Calculated properties

At the r2SCAN level, ZrSi2 (Cmcm) (C49 structure, axes c < a < b, in shear on (010) along [001], other stresses relaxed) shows a true shear stress (at 17.5% shear strain) of 15.2 GPa, a true shear stress (at 19.2% shear strain) of 14.7 GPa and a true shear stress (at 21% shear strain) of 13.4 GPa. According to RPBE//rev-vdW-DF2, the reaction RuH2(PF3)4* → RuH2(PF3)3* + PF3* on Ru(0001) precovered with 7.5 O per nm² (1.59 nm² cell) (remark: an adsorbed state may be short-lived; it may split as it lands; an earlier saddle may be higher; further bonds break past the saddle; the reactant is unbound in this method, so this means little) has an activation barrier from the adsorbed reactant of 0.07 eV. At the r2SCAN level, O_C with additional H in the near-interface region of SiO2/4H-SiC(11-20) (2.5 Å into the 4H-SiC from interface 1) (remark: one site in one model; the same calculation in HSE06 missed its lab check) shows a transition level above valence band of 4H-SiC (+1/-1) of 2.27 eV. At the r2SCAN level, a regular Si-Si bond with added Cl near the SiO2/Si(001) interface (model 3) (1.6 Å into the Si from interface 1) (remark: one site in one model; the passivant doesn't stay bonded at the defect; its depth differs with its charge; not checked against measurements) shows a binding energy (positive if bound) relative to a free Cl atom (Fermi level at the CBM of Si) of 1.99 eV. According to r2SCAN, vacancy-assisted antimony migration in hexagonal AlCV2 (P63/mmc) (on Al's site, paired with a vacancy of Al) (remark: this method missed its lab check) has an activation energy of diffusion at a fixed vacancy concentration of 0.32 eV. At the PBEsol level, the band of the Si-H stretch of SiH bonded to three Si (the lower in wavenumber of 2 such; one mode per cell) at the reacting site after the step H2O(g) → OH* + H* (at two bonded surface atoms (bare Si and bare Si)) on Si(110) covered with hydrogen except at the reacting site (1.3 nm² cell) (remark: the product may have lower forms) shows a mean length of the stretching bonds of 1.520 Å. According to r2SCAN+rVV10, Rh(111) + 4.0 S/nm² (adsorbed on the bare surface) (0.75 nm² cell) (remark: r2SCAN+rVV10's magnetism here may be an artefact) has a mean Bader charge before the modification (surface Rh bonded to 1 S of the added atoms) of -0.05 e, a mean Bader charge after the modification (surface Rh bonded to 1 S of the added atoms) of 0.06 e, a mean length of the intact back bonds to Rh before the modification (surface Rh bonded to 1 S of the added atoms) of 2.668 Å and a mean length of the intact back bonds to Rh after the modification (surface Rh bonded to 1 S of the added atoms) of 2.692 Å. At the rev-vdW-DF2 level, the reaction Ni(tmeda)Cl2* → Ni(CH3N(CH2)CH2CH2N(CH3)CH3)Cl2* + H* on Ni/Si-terminated NiSi(111) precovered with 2.6 N(CH3)2 per nm² (1.54 nm² cell, tmeda: tetramethylethylenediamine) (remark: this method missed its lab check on clean surfaces' barriers; the barrier may be too low, as DFT didn't follow the whole path) shows an energy of the transition state relative to the gas-phase reactant of 0.35 eV. At the r2SCAN ΔSCF on r2SCAN+rVV10 geometries level, a Ti atom (in ClTi; bonded to Cl, and to 3 O of the surface) of the adsorbed product of the step O-H* + (O)2TiCl2* → (O)3TiCl* + HCl (earlier: TiCl4 binds at O-H and loses Cl as HCl, then the grafted group loses Cl as HCl to another O-H) on surface-hydroxylated (0001) α-Al2O3 (areal density of bridging OH = 15.3 nm⁻²) (coverage 0.73 per nm²) (remark: not checked against measurements; the product may have lower forms; less sure, as electrons probably drifted into a level that the hole pulls down; less sure for a transition metal in a compound) shows a core-level Ti 2p3/2 binding-energy shift (relative to Ti bonded to 4 Cl in gaseous TiCl4) of -3.72 eV and a final-state (screening) part of the Ti 2p3/2 shift (relative to Ti bonded to 4 Cl in gaseous TiCl4) of -0.70 eV. At the r2SCAN level, interstitial O near the interface of SiO2 with Al0.25Ga0.75N of either polarity (0.5 Å into the amorphous SiO2 from interface 2, the N face, (000-1), of Al0.25Ga0.75N against SiO2, bonded to 1 Ga + 1 Si at charge +2, bonded to 1 Ga + 1 Si at charge -2) (remark: one site in one model; the defect moves or rebonds away from this site; its depth differs with its charge; the same calculation in HSE06 missed its lab check) shows an effective correlation energy U (charge 0) of 2.46 eV. According to RPBE at r2SCAN's lattice, a nitrogen substitutional on oxygen neighboring a tantalum substitutional on hafnium in polar orthorhombic HfO2 (Pca21) (charge 0, at a 4-fold site of O, C1 symmetry, local vibrational mode: the only one) (remark: its lab check passed, but had no case like this; may lie within the host's longitudinal optical band) has a harmonic wavenumber of 789 cm-1. At the r2SCAN level, an O atom (bonded to 2 In and 1 Ga; 3.77 Å from the defect) at interstitial H (charge +1; as a hydroxyl; nearest metals Ga at 2.5 Å, In at 2.7 Å, Zn at 2.8 Å, Ga at 3.1 Å and In at 3.1 Å) in a-In–Ga–Zn–O with cation ratio In:Ga:Zn = 3:2:1 (remark: not checked against measurements; a learned potential made the glass; includes a lasting rearrangement of the glass; without the cell's charged background, about 0.2 eV higher per unit of positive charge; with the core hole its sign may differ) shows an initial-state O 1s binding-energy shift (relative to its element's mean in the defect-free film) of 0.56 eV and an initial-state O 1s binding-energy shift (relative to the same atom without the defect) of 0.48 eV.